Calculated properties

With PBEsol (partly with r2SCAN force constants) + T-matrix and Boltzmann transport, we obtain for the point defect Li<sub>C</sub> in β-carborundum (defect charge +1, 2S = 2, off-center Li (vacancy-interstitial-like geometry), n<sub>def</sub> = 1×10²⁰ cm⁻³, phonon-carrier scattering not included) (remark: the same calculation in r2SCAN missed its lab check on dopants that give free carriers; the defect's scattering is probably a little low; leaves out scattering by the defect's spin or reorientation; may not be converged in the phonon mesh; from a small supercell, whose images affect the defect strongly; rough, as an atom is too loosely held to be harmonic; sensitive to a small gap between the defect's levels) a lattice contribution to the thermal conductivity at 200 K of 78.3 W/(m K), a lattice contribution to the thermal conductivity at 400 K of 72.2 W/(m K) and a lattice contribution to the thermal conductivity at 600 K of 60.7 W/(m K).
With DFT-HSE06, we obtain for Fe on Ga's site near the interface of amorphous SiO2 on amorphous InGaZnO4 (2.6 Å into the amorphous InGaZnO4 from interface 1) (remark: one site in one model; shallow levels aren't counted) a preferred charge state for a Fermi level at the valence band top of amorphous InGaZnO<sub>4</sub> of 2 e and an equilibrium charge state at E<sub>F</sub> = E<sub>C</sub> in a-InGaZnO<sub>4</sub> of 0.00 e.
With rev-vdW-DF2, we obtain for the reaction Ir(cod)(Cp)* → Ir(Cp)* + cod* on Ir(211) precovered with 5.5 H per nm² (1.82 nm² cell, cod: 1,5-cyclooctadiene) (remark: the barrier may be far too high, as the path may not begin at the reactant's lowest pose; DFT didn't follow the whole path) a breaking Ir-C bond distance at the TS of 3.22 Å, a transition-state imaginary-mode wavenumber with immobile slab atoms, sign dropped of 61 cm-1, a transition-state net Bader charge of the adsorbate of 0.49 e and a ZPE difference between transition state and initial state of -0.03 eV.
With rev-vdW-DF2, we obtain for the reaction AlH2(iPr-amd)* → AlH(iPr-amd)* + H* on Al/Cu-terminated η2-CuAl(001) (axes b < c < a) (iPr-amd: N,N'-diisopropylacetamidinate) a breaking Al-H bond distance at the TS of 3.08 Å, a transition-state imaginary-mode wavenumber with immobile slab atoms, sign dropped of 632 cm-1, a transition-state net Bader charge of the adsorbate of -0.98 e and a ZPE difference between transition state and initial state of -0.09 eV.